Computed values

When the reaction W((CH3)3CN)2(N(CH3)2)2(g) + 12 HCOOH(g) → W(s) + 24 CO(g) + 27 H2(g) + 2 N2(g) is calculated with optB88-vdW//rev-vdW-DF2 (remark: this method missed its lab check, putting depositions too far uphill), the electronic reaction energy is 33.70 eV, the reaction free energy with each gas at 1 bar (200 °C) is 0.96 eV, the reaction free energy with each gas at 1 bar (300 °C) is -4.45 eV and the reaction free energy with each gas at 1 bar (400 °C) is -9.90 eV.
We ran RPBE//rev-vdW-DF2 on the reaction Cu(acac)2(g) + [Al(N(CH3)2)3]2(g) → Cu(s) + 2 Al(N(CH3)2)2(acac)(g) + 2 CH3NCH2(g) + H2(g) (acac: acetylacetonate) (remark: this method missed its lab check, putting depositions too far uphill) and found that its electronic reaction energy is -1.10 eV, its reaction free energy with each gas at 1 bar (200 °C) is -3.87 eV, its reaction free energy with each gas at 1 bar (300 °C) is -4.37 eV and its reaction free energy with each gas at 1 bar (400 °C) is -4.86 eV.
We ran rev-vdW-DF2 on the reaction of PtF6 gas with 3 HCHO gas to form solid platinum, 3 CO(g) and 6 HF(g) (remark: this method missed its lab check, putting depositions too far uphill) and found that its electronic reaction energy is -7.33 eV, its reaction free energy with each gas at 1 bar (200 °C) is -10.76 eV, its reaction free energy with each gas at 1 bar (300 °C) is -11.45 eV and its reaction free energy with each gas at 1 bar (400 °C) is -12.13 eV.
When the reaction Ru(cymene)(chd)(g) + 5 CH3CH2OH(g) → Ru(s) + 5 CH3CHO(g) + 8 C2H4(g) (chd: 1,3-cyclohexadiene, cymene: p-cymene) is calculated with r²SCAN+rVV10//rev-vdW-DF2 (remark: this method missed its lab check, putting depositions too far uphill), the electronic reaction energy is 8.20 eV, the reaction free energy with each gas at 1 bar (200 °C) is 1.40 eV, the reaction free energy with each gas at 1 bar (300 °C) is 0.18 eV and the reaction free energy with each gas at 1 bar (400 °C) is -1.03 eV.
We ran RPBE//rev-vdW-DF2 on the reaction MoO2Cl2(g) + 5 Si2Cl6(g) + 2 H2(g) → MoSi2(s) + 8 SiCl4(g) + 2 H2O(g) (remark: this method missed its lab check, putting depositions too far uphill) and found that its electronic reaction energy is -2.59 eV, its reaction free energy with each gas at 1 bar (200 °C) is -3.27 eV, its reaction free energy with each gas at 1 bar (300 °C) is -3.44 eV and its reaction free energy with each gas at 1 bar (400 °C) is -3.60 eV.
We ran r²SCAN+rVV10//rev-vdW-DF2 on the reaction Ni(CH2CHCH2)Cp(g) + 8 NH3(g) → Ni(s) + 8 HCN(g) + 13 H2(g) (remark: this method missed its lab check, putting depositions too far uphill) and found that its electronic reaction energy is 17.78 eV, its reaction free energy with each gas at 1 bar (200 °C) is 7.26 eV, its reaction free energy with each gas at 1 bar (300 °C) is 5.68 eV and its reaction free energy with each gas at 1 bar (400 °C) is 4.07 eV.
We ran optB88-vdW//rev-vdW-DF2 on the reaction Mo(C6H6)2(g) + 6 NH3(g) → Mo(s) + 6 HCN(g) + 6 CH4(g) (remark: this method missed its lab check, putting depositions too far uphill) and found that its electronic reaction energy is 4.45 eV, its reaction free energy with each gas at 1 bar (200 °C) is -0.25 eV, its reaction free energy with each gas at 1 bar (300 °C) is -1.09 eV and its reaction free energy with each gas at 1 bar (400 °C) is -1.91 eV.
When the reaction MoBr4(g) + 1/2 N2H4(g) → MoN(s) + 2 Br2(g) + H2(g) is calculated with r²SCAN+rVV10//rev-vdW-DF2 (remark: this method missed its lab check, putting depositions too far uphill), the electronic reaction energy is 2.11 eV, the reaction free energy with each gas at 1 bar (200 °C) is 1.23 eV, the reaction free energy with each gas at 1 bar (300 °C) is 1.10 eV and the reaction free energy with each gas at 1 bar (400 °C) is 0.97 eV.
We ran rev-vdW-DF2 on the reaction Ti(CH3)2Cp2(g) + 12 H2(g) + 2 SiH4(g) → TiSi2(s) + 12 CH4(g) (remark: this method missed its lab check, putting depositions too far uphill) and found that its electronic reaction energy is -13.53 eV, its reaction free energy with each gas at 1 bar (200 °C) is -9.94 eV, its reaction free energy with each gas at 1 bar (300 °C) is -9.66 eV and its reaction free energy with each gas at 1 bar (400 °C) is -9.34 eV.
We ran optB88-vdW//rev-vdW-DF2 on the reaction Ni(iPr-dad)2(g) + Al(CH3CH(CH2)CH3)3(g) → NiAl(s) + 2 iPr-dad(g) + 3 CH3C(CH2)CH3(g) + 3/2 H2(g) (iPr-dad: 1,4-diisopropyl-1,4-diazabutadiene) (remark: this method missed its lab check, putting depositions too far uphill) and found that its electronic reaction energy is 1.87 eV, its reaction free energy with each gas at 1 bar (200 °C) is -2.15 eV, its reaction free energy with each gas at 1 bar (300 °C) is -2.88 eV and its reaction free energy with each gas at 1 bar (400 °C) is -3.61 eV.
We ran optB88-vdW//rev-vdW-DF2 on the reaction 2 Ni(iPr-amd)2(g) + 7 Al(CH3)3(g) → Ni2Al3(s) + 4 Al(iPr-amd)(CH3)2(g) + 13 CH3(g) (iPr-amd: N,N'-diisopropylacetamidinate) (remark: this method missed its lab check, putting depositions too far uphill) and found that its electronic reaction energy is 11.43 eV, its reaction free energy with each gas at 1 bar (200 °C) is 5.58 eV, its reaction free energy with each gas at 1 bar (300 °C) is 4.58 eV and its reaction free energy with each gas at 1 bar (400 °C) is 3.58 eV.
We ran r²SCAN+rVV10//rev-vdW-DF2 on the reaction 4 Ru(Me-amd)2(CO)2(g) + 3 SiCl4(g) + 10 H2(g) → Ru4Si3(s) + 8 CH3NCCH2(g) + 4 C2H4(g) + 8 CO(g) + 12 HCl(g) + 8 NH3(g) (Me-amd: N,N'-dimethylacetamidinate) (remark: this method missed its lab check, putting depositions too far uphill) and found that its electronic reaction energy is 26.38 eV, its reaction free energy with each gas at 1 bar (200 °C) is 7.69 eV, its reaction free energy with each gas at 1 bar (300 °C) is 4.01 eV and its reaction free energy with each gas at 1 bar (400 °C) is 0.37 eV.